DFT results

DFT (PBE) gives CuO [P42/mmc] (under +1% of biaxial strain in the (001) plane) a cell parameter a of 2.988 angstrom and a cell parameter along the c axis of 5.140 angstrom.